DFT results

When a Ga atom (bonded to 4 O; 3.93 Å from the defect) at an O vacancy (charge +2; the missing O was bonded to 1 Ga and 2 Zn; nearest metals Zn at 2.1 Å, Ga at 2.5 Å, Zn at 2.5 Å, Ga at 2.6 Å and Ga at 3.7 Å) in amorphous Ga-Zn-O with Ga:Zn = 1:2 is calculated with LAK on r2SCAN geometries (remark: such values missed their lab check; a learned potential made the glass), the quadrupole coupling C_Q of ⁷¹Ga is -10.5 MHz.